MACE-MPA-0 (machine-learned potential) gives ZnSnO3 [R32] (at 7.5 GPa) an atomic volume of 11.3 Å3/atom.
GGA-PBEsol gives LiCo6N4 [P-6m2] an electronic DOS in a window of about ±0.4 eV centered on the Fermi energy of 0.932 states/eV per atom, a spin polarisation near the Fermi level of -1.02 % and a highest spin magnetic moment among all atomic sites of 0.126 μ_B.